Formula  Case  Method  Remark  Result
thermal ALD of TiSi2 on Si-terminated C54-TiSi2(111) from Ti(N(CH3)2)3Cp, then Si2Cl6, then H2  doses: 10 Pa for 2 s then 100 Pa for 10 s then 100 Pa for 10 s, with 5 s purges  a mean-field microkinetic model on r²SCAN+rVV10//rev-vdW-DF2 (worse than guessing on published processes)  this model missed its lab check; the model has no sink for the precursor's carbon, so any that stays limits growth; saturation is unsure, as dense layers rebuild the surface; no growth of TiSi2, with solid TiN favoured; that may be false, as this functional puts deposition too far uphill  net Si growth per cycle (100 °C) 0.00 atoms/nm²; net Ti growth per cycle (100 °C) 0.00 atoms/nm²; net Si growth per cycle (200 °C) 0.00 atoms/nm²; net Ti growth per cycle (200 °C) 0.00 atoms/nm²
three-step thermal ALD of TaSi2 with Ta(CH3O)5, SiHCl3 and H2 pulses, in that order, on Si-terminated TaSi2(10-12)  doses: 10 Pa for 2 s then 100 Pa for 10 s then 100 Pa for 10 s, with 5 s purges  a mean-field microkinetic model on r²SCAN+rVV10//rev-vdW-DF2 (worse than guessing on published processes)  this model missed its lab check; growth from the precursor alone may be false; the model has no sink for the precursor's carbon, so any that stays limits growth; saturation is unsure, as dense layers rebuild the surface; no growth of TaSi2, with solid C favoured; that may be false, as this functional puts deposition too far uphill; not yet steady  net Si growth per cycle (100 °C) 0.00 atoms/nm²; net Ta growth per cycle (100 °C) 0.00 atoms/nm²; net Si growth per cycle (200 °C) -0.084 atoms/nm²; net Ta growth per cycle (200 °C) 0.00 atoms/nm²